Calculations on strontium calcium rhodium oxide (Sr₂CaRhO₆) (P2₁/c) with DFT-r2SCAN yield a total magnetic moment per atom of 0.0 μB/atom.
With r²SCAN+rVV10, we obtain for Ti(SeO₃)₂ (P2₁) a heat of formation of -1.7 eV/atom.
With r²SCAN+rVV10, we obtain for ZnSi(OH)₆ (Pc) an average volume per atom of 7 Å^3/atom.
With r²SCAN+rVV10, we obtain for cesium lead mercury telluride (Cs₂PbHgTe₄) (I4̄2m) a modulus of rigidity of 9 GPa and a Young modulus of 24 GPa.
Calculations on Ga₅Al(BO₃)₆ (P1̄) with DFT-r2SCAN yield a density of 4.77 g/cm3, an energy relative to the most stable decomposition products of 2 meV per atom and a cohesive energy Ec of 5.98 eV/atom.
Calculations on sodium gadolinium chloride (NaGdCl₄) (P1̄) with DFT-r2SCAN yield an average volume per atom of 26 Å^3/atom.
With DFT-r2SCAN, we obtain for TiMn6Ge6 (P-62m) a total magnetic moment per atom of 1.5 μB/atom.
With DFT-r2SCAN, we obtain for platinum titanium oxide (PtTiO₄) (Imma) an average volume per atom of 13 Å^3/atom.
Calculations on KSc(CO₃)₂ (R3̄m) with DFT-HSE06 yield a computed Eg^dir of 5.11 eV.
Calculations on cesium lithium sulfide (Cs₅LiS₃) (Pm) with DFT-r2SCAN yield a heat of formation of -1.2 eV/atom.
In the lab, CrO3 (Ama2) shows a density of 2.8 g/cm³ and a cohesive energy of 1733.6 kJ/mol, or 4.4919 eV per atom (298 K). Calculations on chromium oxide (CrO₃) (Ama2) with r²SCAN+rVV10 yield a density of 3.02 g/cm3, an energy relative to the most stable decomposition products of 42 meV per atom and a cohesive energy Ec of 4.73 eV/atom.
Calculations on Na2HfI6 (I4/m) with r²SCAN+rVV10 yield a density of 4.56 g/cm3 and a cohesive energy Ec of 3.12 eV/atom.